{"compound": "tetragonal ordered Hf0.5Ti0.5Pd3", "space_group": "P4/mmm, No. 123", "system": "superlattice period 1 + 1", "method": "HSE06 hybrid DFT", "DOS within ~0.4 eV of E_F [states/eV per atom]": 0.427}
{"compound": "cubic V6MoFe", "space_group": "Pm-3, No. 200", "method": "v2-sregTM", "DOS within ~0.4 eV of E_F [states/eV per atom]": 1.090}
{"compound": "tetragonal Co2Al2SiGe", "space_group": "P4/nmm, No. 129", "system": "superlattice period 2 + 2", "method": "WC", "DOS within ~0.4 eV of E_F [states/eV per atom]": 0.525}
{"compound": "monoclinic Ti2Pd2SiGe", "space_group": "P2_1/m, No. 11", "system": "superlattice period 2 + 2", "method": "LAK", "remark": "doubtful: the average over energy may be far from the value at the Fermi level itself, and can even change the other way", "DOS within ~0.4 eV of E_F [states/eV per atom]": 0.386}
{"compound": "trigonal PtTeS", "space_group": "P3m1, No. 156", "method": "r²SCAN+D3(BJ)", "DOS within ~0.4 eV of E_F [states/eV per atom]": 0.271}
{"compound": "NaLaNiCuAs2", "space_group": "P3m1", "system": "1 + 1 superlattice", "method": "AM05", "DOS within ~0.4 eV of E_F [states/eV per atom]": 0.549}
{"compound": "orthorhombic TiNbMoCu", "space_group": "Pmmm, No. 47", "system": "superlattice period 1 + 1", "method": "r2SCAN meta-GGA", "DOS within ~0.4 eV of E_F [states/eV per atom]": 0.837}
{"compound": "rhombohedral CuGeAsS", "space_group": "R3m, No. 160", "method": "DFT-LDA", "DOS within ~0.4 eV of E_F [states/eV per atom]": 0.106}